Simulation summary

DD-RSH-CAM run on trigonal yttrium oxyfluoride, substitutional chromium impurity at the yttrium site finished: d_min(Cr–O), q = 0 = 1.87 angstrom, magnitude of the Cr displacement from its lattice site for defect charge 0 = 0.49 angstrom, d_min(Cr–O), q = -1 = 2.00 angstrom, magnitude of the Cr displacement from its lattice site for defect charge -1 = 0.70 angstrom, d_min(Cr–O), q = -2 = 2.00 angstrom, magnitude of the Cr displacement from its lattice site for defect charge -2 = 0.87 angstrom